First-principles data

[GGA-PBE] ordered PbS0.5Se0.5(10-10) surface (R-3m), 3.7 Å film: ionization potential (IP) = 4.30 eV
[GGA-PBE] Sn4PbS3Te2 (R3m), (11-20) surface, 8.6 Å film: ionization potential (IP) = 4.55 eV